TaNb3O6 (R-3); r2SCAN meta-GGA; ρ: 6.75 g/cm3; ΔE vs. competing phases: -22 meV atom⁻¹; energy of cohesion: 7.07 eV per atom
Hf2 Sc2 Si3 Zr1 (#63); r2SCAN meta-GGA; total magnetic moment per atom: 0.0 μB per atom
CuCrO4 (Cmcm); r2SCAN+U+rVV10; shear modulus μ: 42 GPa; Young modulus: 108 GPa
Se1 Si3 Zr2 (#63); r2SCAN meta-GGA; ρ: 5.40 g/cm3; ΔE vs. competing phases: 3 meV atom⁻¹; energy of cohesion: 5.58 eV per atom; DOS(E$_F$): 0.18 per eV per atom
monoclinic strontium metaniobate; r2SCAN meta-GGA; ρ: 5.14 g/cm3; ΔE vs. competing phases: -32 meV atom⁻¹; energy of cohesion: 6.65 eV per atom; vs experiment: density 5.11 g/cm³ (monoclinic, 298 K)
Mg3ZnTe4 (P-43m), (331) surface; r2SCAN meta-GGA; surface energy per unit area: 0.5 J m⁻²
Ni1 Sn1 (#194); r2SCAN meta-GGA; compression modulus: 126 GPa
N2 O6 Sc7(100) surface (#225); r2SCAN meta-GGA; surface energy per unit area: 1.2 J m⁻²
Rb1 Te14 Y5 (#15); r2SCAN+rVV10; ρ: 5.91 g/cm3; ΔE vs. competing phases: 21 meV atom⁻¹; energy of cohesion: 4.06 eV per atom; DOS(E$_F$): 0.16 per eV per atom
Mg2SnSiP4 (I-4); r2SCAN+rVV10; shear modulus μ: 33 GPa; Young modulus: 85 GPa
Ag2 B1 Ga1 O4(121) surface (#82); r2SCAN meta-GGA; surface energy per unit area: 0.9 J m⁻²
Ba3 Cd1 Fe4 O32 S8 (#1); r2SCAN+U; compression modulus: 34 GPa